| crystal | symmetry | theory | remark | bulk modulus [GPa] |
|---|---|---|---|---|
| EuScZn4 | Pmmm | PBEsol | - | 63 |
| Ba3Fe2S6 | I4/mmm | PBEsol | not the ground state | 52 |